Simulation summary

Cu2O (P42/nnm), F substituting for O, under +1.2% of biaxial strain in the (001) plane, 25% F / PBEsol / mean distance from the doped site to its 4 nearest neighbours: 2.268 Å
(11-20)-oriented Au2Ge2Te5 surface (P-3m1, No. 164), 4.2 Å film / PBE / work function: 4.45 eV
Ta2VC3 (tantalum vanadium carbide) (I4/mmm, No. 139) / PET-OMat-S (machine-learned potential) / elastic constant C44: 154.2 GPa / Poisson's ratio (Hill average): 0.245
Ge2NbSe2Ta3 (C2, No. 5) / PET-MAD-S 1.6 (machine-learned potential) / shear modulus (Hill average): 95.82 GPa / Young's modulus (Hill average): 241.6 GPa / highest zone-centre vibration of the computed cell: 301.4 cm⁻¹ / energy of mixing from Nb2GeSe and Ta2GeSe in the Imm2 structure: 2.421 meV/atom
Mo3InTe3 (molybdenum indium telluride) (P63/m, No. 176), (0001) surface plane, 11.4 Å film / PBEsol / surface energy: 0.92 J/m²
Cd3SSe2 (P-3m1, No. 164), substitutional Sb impurity at the S site (Sb_S), 1 in 4 / r2SCAN / substitution energy: 2.40 eV
tetragonal O3SrZr (I4/mcm, No. 140) / r²SCAN+D3(BJ)-ATM / mean electronic relative permittivity: 4.248 / long-wavelength refractive index (mean over directions): 2.061 / birefringence (extraordinary less ordinary index): 0.028
TiFeI6 (titanium iron iodide) (R3, No. 146) / HSEsol (remark: doubtful) / largest spin moment on one atom: 3.884 μB
(11-20)-oriented AlAsBiIn surface (R3m, No. 160), 15.6 Å film / RPBE (remark: doubtful: it includes the strain energy of another functional's geometry) / surface energy: 0.34 J/m²
BaSb2 (barium antimonide) (C2/m, No. 12), (010) surface plane, 12.9 Å film / PBE / mean distance to the nearest neighbour: 3.128 Å / distance between the film's outermost nuclei: 10.48 Å / shortest distance between two atoms: 2.847 Å
BiSbTe3 (R3m), sheet, 2 layers / HSE06@PBE / calculated band gap: 0.69 eV
CaFe2P2, (101) film, about 7 Å thick, with As for the outermost P / PBE / mean distance to the nearest neighbour: 2.357 Å / height between the outermost atoms: 6.575 Å / distance from a replaced site to the nearest atom of the rest of the film: 2.284 Å